Simulation summary

Task: estimate the ωB97M-V//ωB97X-D3(BJ) result for the gas-phase dissociation Ir(thd)(CO)⁻ → Ir(CO)⁻ + thd (thd: 2,2,6,6-tetramethyl-3,5-heptanedionato) (remark: not checked against measurements).
Answer: energy change on dissociation at 0 K 4.37 eV

Q: What does ωB97M-V//ωB97X-D3(BJ) give for InH⁻ formation through loss of neutral OH in DEA to gaseous InH(OH) (remark: not checked against measurements)?
A: The thermochemical threshold Eth(0 K) is 2.15 eV.

Task: estimate the RPBE + dilute-defect thermodynamics result for antisite–interstitial pair (Ru_Si + Si_i) in Ru2Si in Pnma, #62 (lowest such form found) (remark: not checked against measurements).
Answer: Arrhenius formation energy at 300 °C at exact stoichiometry 3.30 eV, E_f^eff (300 °C, 0.2 at.% excess Ru) 2.97 eV and E_f^eff (300 °C, 0.2 at.% excess Si) 3.64 eV

Task: estimate the HSE06 result for Cu on Ga's site next to O on As's site in zinc-blende GaAs in F-43m (in its lowest form at each charge).
Answer: relaxation volume of the defect with charge -1, electron chemical potential at the VBM -20.1 Å^3, ΔV_rel (q = -1, EF = EC) -39.0 Å^3, dΔE_f/dε for (001) in-plane biaxial strain (positive in tension), q = -1, εF = 0 at the VBM 104 meV/%, lowest slope of formation energy vs. tensile strain among defect orientations, uniaxial stress along [110], charge -1, Fermi level at the valence band maximum 26 meV/% and strain coefficient of the formation energy (tension positive) for uniaxial loading along [110] with free lateral relaxation, most positive over orientations, charge -1, Fermi level at EV 76 meV/%

Q: What does rev-vdW-DF2 give for the decomposition of surface-bound WI2 to surface-bound WI and iodine adatom on W(110) (remark: this method missed its lab check; a bond is so stretched that an adsorbate may be little more than its pieces; the path may not begin at the reactant's pose)?
A: The barrier height from the adsorbed reactant to the transition state is 0.42 eV.

Task: estimate the rev-vdW-DF2 result for solid Zn(C8H11N2)(tBu) (C8H11N2 has SMILES CC(C)N=Cc1ccc[n-]1) (molecular crystal, space group P21/c, 4 formula units per primitive cell).
Answer: mean distance between bonded zinc and nitrogen atoms 2.047 angstrom, mean distance between bonded zinc and carbon atoms 1.990 angstrom, closest intermolecular C···C contact 3.27 angstrom, closest intermolecular N···N contact 3.10 angstrom, intermolecular d_min(N···C) 3.21 angstrom and intermolecular d_min(Zn···C) 2.80 angstrom

Task: estimate the HSE06 result for the Sb_P defect in zinc blende GaP.
Answer: sole stable charge state 0.00 e

Task: estimate the PBEsol on rescaled r²SCAN geometries result for the C_i defect in TiAl3 in I4/mmm, #139 (under 1 bar each of CH4 and H2, if no compound forms) (remark: not checked against measurements).
Answer: common logarithm of the equilibrium C-to-host atom ratio in solid solution at 100 °C -13.0 and common logarithm of the equilibrium C-to-host atom ratio in solid solution at 400 °C -5.0

Task: estimate the RPBE//r²SCAN+rVV10 result for the reaction O-Hf(C5H5)(NMe2)2* + HCOOH → O-Hf(C5H5)(NMe2)(O2CH)* + HNMe2 (co-reactant's ligand exchange; following O-H* + HfCp(NMe2)3 → O-Hf(C5H5)(NMe2)2* + HNMe2; the grafted Hf is bonded to one O of the surface) on α-cristobalite SiO2(101) with single silanols (one OH per surface Si) at 4.9 per nm² (1.63 nm² cell) (remark: r2SCAN+rVV10 missed its lab check on barriers).
Answer: Ea from the adsorbed state 0.26 eV, apparent barrier referenced to separated reactants 0.31 eV, Eb,rev referenced to the adsorbed products 0.62 eV and overall activation energy, largest rise from any state to a later one, with desorption included 0.31 eV

Q: What does r²SCAN-D4//ωB97X-D3(BJ) give for the gas-phase dissociative ionization e⁻ + VO(OMe) → V(OMe)⁺ + O + 2 e⁻ (remark: not checked against measurements)?
A: The thermochemical threshold Eth(0 K) is 12.93 eV.

Q: What does ωB97M-V/SMD//B3LYP-D4 with 12 explicit outer waters give for Al(C10H12N2O8)(OH)²⁻ (aq) (octahedral, singlet, ligand bound by 2 amine N and 3 carboxyl O; ligand, in any protonation state: ethylenediaminetetraacetate)?
A: The total outer-water charge (IAO) is -0.65 e.

Q: What does r²SCAN+rVV10 give for a C atom (in C9H24HfN3; bonded to 3 H and N; one of 3 alike) of the adsorbed product of the step O-H* + Hf(NEtMe)4 → O-Hf(NEtMe)3* + HNEtMe on hydroxyl-terminated α-Al2O3(0001) at a bridging OH coverage of 15.3 nm⁻² (coverage 0.73 per nm²) (remark: the product may have lower forms)?
A: The shortest C–H bond is 1.09 angstrom, the length of the longest carbon–hydrogen bond is 1.10 angstrom, the bond distance R(C–N) is 1.44 angstrom and the Δz above the uppermost heavy atom of the adsorbate-free surface is 2.8 angstrom.

Q: What does LAK on r²SCAN geometries give for a Zn atom (neighbours O at 1.94, 1.97, 1.99 and 2.08 Å; nearest metal Ga at 2.77 Å; 3.69 Å from the defect) at an O vacancy (charge +1; the missing O was bonded to 2 In and 1 Ga; nearest metals Ga at 1.8 Å, In at 2.2 Å, In at 2.2 Å, Ga at 3.3 Å and Ga at 3.5 Å) in amorphous oxide with a metal composition of In:Ga:Zn = 1:1:2 (remark: not checked against measurements; a learned potential made the glass; it may ionize in a larger cell; the isotropic part lacks core polarization; this form is never the stable one in HSE06)?
A: The isotropic HFCC of ⁶⁷Zn is 19.5 MHz, the smallest-magnitude ⁶⁷Zn A-tensor principal component is 18.7 MHz, the intermediate-magnitude ⁶⁷Zn A-tensor principal component is 19.5 MHz and the largest-magnitude principal value of the ⁶⁷Zn hyperfine tensor is 20.2 MHz.

Task: estimate the HSE06-D3(BJ)//r²SCAN+rVV10 result for the reaction OH* + H* → O* + H2(g) (elimination from an adsorbed fragment; the group's H leaves with the other site's H) at two neighbouring top atoms (Ga-OH and Ga-H) on otherwise H-covered GaN(0001) (H on three top atoms in four, 1.05 nm² cell) (remark: not checked against measurements; the surface rearranged as it relaxed).
Answer: reaction energy ΔEr to the isolated products 1.40 eV, reaction energy ΔE before by-product desorption, products adsorbed 1.27 eV and product desorption energy 0.13 eV

Task: estimate the rev-vdW-DF2 result for SiBr2N(CH3)2* → N(CH3)2* + SiBr2* on Si-terminated TaSi2(10-12).
Answer: r(N···Si) of the scissile bond in the transition structure 2.76 angstrom, magnitude of the imaginary frequency at the transition state in the rigid-slab approximation 135 cm⁻¹, Bader charge on the adsorbate in the transition state (net) -0.94 e and ZPE correction to the forward barrier -0.05 eV

Q: What does PBEsol on HSE06 geometries give for the Si_Hf-N_i complex in monoclinic HfO2 (charge 0, spin 1/2, about C1 symmetry, nucleus: Hf with 7 O at 2.03 to 2.36 Å and 1 N at 2.77 Å, 2.77 Å from the atom with the most spin) (remark: this charge is never the stable one)?
A: The integrated spin magnetization in the atom's Voronoi volume is 0.018 electrons.